Computed values

- CaYRh4Ge4 (Cmmm), Ir substituting for Rh, 1 in 12: BEEF-vdW substitutional energy 0.31 eV
- ZrNi5As (P4/mmm), Ga substituting for As, 1 in 4: DFT-HSE06 substitutional energy 0.09 eV
- Sr<sub>3</sub>SbO<sub>6</sub> (R-3), Ta<sub>Sr</sub> center (site 1 of 2), 1/12 substitution: DFT-r2SCAN (remark: doubtful) substitutional energy -8.18 eV
- AlB2-type YB<sub>2</sub> (P6/mmm), Re<sub>Y</sub> center, 1/18 substitution: vdW-DF-cx (remark: doubtful: it includes the strain energy of another functional's geometry) substitutional energy 0.97 eV
- NiAl<sub>3</sub> (Pmmm), Ge<sub>Al</sub> center (next to 10 Al and 2 Ni), 1/24 substitution: DFT-PBEsol substitutional energy 0.27 eV
- Ga4Al2P3Sb3 (P3m1), Sn substituting for Ga (site 4 of 4), 1 in 12: mBEEF (remark: doubtful: it includes the strain energy of another functional's geometry) substitutional energy 1.03 eV
- PtInF6 (C2/m), Sn substituting for In, 1 in 4: SG4 (remark: doubtful: it includes the strain energy of another functional's geometry) substitutional energy 0.12 eV
- TaRe3S4Te4 (R3m), In substituting for Ta, 1 in 4: DFT-r2SCAN substitutional energy 2.21 eV
- In<sub>2</sub>Al<sub>3</sub>As<sub>4</sub>Sb (I-4m2), Te<sub>As</sub> center (site 2 of 2), 1/12 substitution: DFT (LDA) (remark: doubtful: it includes the strain energy of another functional's geometry) substitutional energy 0.90 eV
- ordered Sc<sub>3</sub>In<sub>0.5</sub>Ga<sub>0.5</sub> (P4/mmm), Si<sub>Ga</sub> center, 1/4 substitution: PET-MAD-S 1.6 (machine-learned potential) substitutional energy 0.04 eV
- wolframite-type ScTaO<sub>4</sub>, Br<sub>O</sub> center (next to 2 Sc and 1 Ta), 1/16 substitution: MACE-MPA-0 (machine-learned potential) substitutional energy 5.10 eV
- WMoSSe3, Nb substituting for W in a sheet, 1 in 6: DFT-r2SCAN substitutional energy -0.85 eV